Calculated properties

crystal, symmetry, system, functional, remark, result
Pt3O4 (triplatinum tetroxide), #223, structure optimized with r2SCAN, HSE06, -, "resistivity–mean free path product, constant-λ approximation 17.9 ×10⁻¹⁶ Ω m²"
Zr3Te, #82, structure optimized with r2SCAN, PBEsol, -, a-axis ρ₀λ figure of merit in the constant-mean-free-path approximation 40.8 ×10⁻¹⁶ Ω m²; ρ₀λ product along c (constant mean free path approximation) 41.7 ×10⁻¹⁶ Ω m²; constant-mean-free-path ρλ (harmonic mean over the three principal axes) 41.1 ×10⁻¹⁶ Ω m²
B2 YAl, -, structure optimized with r2SCAN, HSE06, -, "resistivity–mean free path product, constant-λ approximation 22.7 ×10⁻¹⁶ Ω m²"
Heusler YPd2Pb, Fm-3m, r2SCAN structure, r2SCAN, the lattice has imaginary phonons at 295 K in one or more functionals, "resistivity–mean free path product, constant-λ approximation 13.2 ×10⁻¹⁶ Ω m²"
V3Ga2N, #213, structure optimized with r2SCAN, LAK, "a lower, magnetic state may exist", "resistivity–mean free path product, constant-λ approximation 46.0 ×10⁻¹⁶ Ω m²"
ZrCoP, #62, "at the r2SCAN equilibrium geometry, lattice constants ordered b < a < c", PBEsol, -, "a-axis ρ₀λ figure of merit in the constant-mean-free-path approximation 166 ×10⁻¹⁶ Ω m²; resistivity–mean free path product for transport along b, constant-λ approximation 87.1 ×10⁻¹⁶ Ω m²; ρ₀λ product along c (constant mean free path approximation) 113 ×10⁻¹⁶ Ω m²; constant-mean-free-path ρλ (harmonic mean over the three principal axes) 114 ×10⁻¹⁶ Ω m²"
Pt3Tl2, #194, structure optimized with r2SCAN, HSE06, -, a-axis ρ₀λ figure of merit in the constant-mean-free-path approximation 90.0 ×10⁻¹⁶ Ω m²; ρ₀λ product along c (constant mean free path approximation) 101 ×10⁻¹⁶ Ω m²; constant-mean-free-path ρλ (harmonic mean over the three principal axes) 93.5 ×10⁻¹⁶ Ω m²
YRhSi, #62, "at the r2SCAN equilibrium geometry, lattice constants ordered b < a < c", HSE06, -, "a-axis ρ₀λ figure of merit in the constant-mean-free-path approximation 34.0 ×10⁻¹⁶ Ω m²; resistivity–mean free path product for transport along b, constant-λ approximation 17.0 ×10⁻¹⁶ Ω m²; ρ₀λ product along c (constant mean free path approximation) 30.5 ×10⁻¹⁶ Ω m²; constant-mean-free-path ρλ (harmonic mean over the three principal axes) 24.8 ×10⁻¹⁶ Ω m²"
Ti6Si2B, P-62m, r2SCAN structure, PBEsol, -, a-axis ρ₀λ figure of merit in the constant-mean-free-path approximation 42.2 ×10⁻¹⁶ Ω m²; ρ₀λ product along c (constant mean free path approximation) 8.07 ×10⁻¹⁶ Ω m²; constant-mean-free-path ρλ (harmonic mean over the three principal axes) 17.5 ×10⁻¹⁶ Ω m²
LuCuSb2, #129, structure optimized with r2SCAN, HSE06, -, a-axis ρ₀λ figure of merit in the constant-mean-free-path approximation 14.5 ×10⁻¹⁶ Ω m²; ρ₀λ product along c (constant mean free path approximation) 41.9 ×10⁻¹⁶ Ω m²; constant-mean-free-path ρλ (harmonic mean over the three principal axes) 18.5 ×10⁻¹⁶ Ω m²
HfNi3, #166, structure optimized with r2SCAN, HSE06, -, a-axis ρ₀λ figure of merit in the constant-mean-free-path approximation 49.0 ×10⁻¹⁶ Ω m²; ρ₀λ product along c (constant mean free path approximation) 21.4 ×10⁻¹⁶ Ω m²; constant-mean-free-path ρλ (harmonic mean over the three principal axes) 34.3 ×10⁻¹⁶ Ω m²
Zr2Ag, I4/mmm, r2SCAN structure, PBEsol, -, a-axis ρ₀λ figure of merit in the constant-mean-free-path approximation 16.5 ×10⁻¹⁶ Ω m²; ρ₀λ product along c (constant mean free path approximation) 13.6 ×10⁻¹⁶ Ω m²; constant-mean-free-path ρλ (harmonic mean over the three principal axes) 15.4 ×10⁻¹⁶ Ω m²